amorphous oxide of In and Ga in the atomic ratio 2:1, O atom (neighbours Ga at 1.98 Å (which has 5 O), In at 2.11 Å (6 O), In at 2.16 Å (6 O), In at 2.19 Å (6 O)), quenched structure 5, no defects, broadening of 1 eV, energy axis shifted so the ZnO peak matches experiment
functional: r²SCAN with half a core hole
remark: not checked against measurements; a learned potential made the glass
σ_peak (O K-edge absorption, 1st of 3 peaks): 1.20 Mb
O K-edge absorption cross section at the 2nd of 3 peaks: 0.94 Mb
O K-edge XANES peak cross-section (peak 3 of 3): 0.97 Mb